Computed values

r²SCAN+rVV10 run on amorphous SiO2 surface with an OH density of 4.1 nm⁻², etch step (*O)2SiF(OH) + HCl(g) → (*O)2SiClF + H2O(g) (HCl replacing OH), Si site, starting bonds (Å): F 1.59, O 1.59, O 1.61, O 1.63, cell 1.45 nm² (remark: not checked against measurements; one patch of a glass that a learned potential made; one site of one small amorphous model; the reference surface relaxed to a lower form; the surface is metastable, as it has a lower form) finished: adsorption energy of the unreacted molecule (negative = exothermic) = -0.51 eV